First-principles data

PBE+U run on CuPVO₄ (space group P2₁/c) finished: volume per atom = 12.5 Å^3/atom